Computed values

| Formula | Space group | Method | Remark | Computed E$_g$ [eV] |
|---|---|---|---|---|
| orthorhombic SnHfO$_4$ | Cmmm, No. 65 | r2SCAN meta-GGA | - | 3.02 |
| orthorhombic NiScSi$_3$ | Cmmm, No. 65 | r2SCAN meta-GGA | - | 0.00 |
| AlNb3O9 | C2/c | GW (G₀W₀@HSE06) | - | 6.23 |
| monoclinic AlNaP | C2/m, No. 12 | r2SCAN meta-GGA | - | 0.70 |
| TmAgS2 | I41md | HSE06+D3 | 4f levels left out | 1.92 |
| tephroite (dimanganese silicate) | - | HSE06 hybrid DFT | - | 3.78 |
| tetragonal Al$_2$TeS$_2$ | I4$_1$md, No. 109 | DD-r2SCANH with spin-orbit coupling | - | 4.13 |
| monoclinic InNaO | C2/m, No. 12 | HSE06 hybrid DFT | - | 0.00 |
| jadeite (AlNaSi$_2$O$_6$) | C2/c, No. 15 | HSE06 hybrid DFT | - | 7.43 |
| Cu2MoO5 | C2/m | r2SCAN+U+rVV10 | - | 1.76 |
| tetragonal Sn$_2$GaNaN$_4$ | I-42m, No. 121 | GW (G₀W₀@HSE06) | - | 2.01 |
| GdNi2Ga | Pmma | r2SCAN meta-GGA | - | 0.00 |
| orthorhombic V$_3$SiN | Cmcm, No. 63 | r2SCAN meta-GGA | - | 0.00 |
| orthorhombic PbCaSr | Pnma, No. 62 | HSE06 hybrid DFT | - | 0.65 |
| rhombohedral ZnCd$_4$S$_5$ | R3m, No. 160 | GW (G₀W₀@HSE06) | - | 2.72 |
| tetragonal gadolinium ditelluride (GdTe$_2$) | P4/nmm, No. 129 | HSE06 hybrid DFT | - | 0.00 |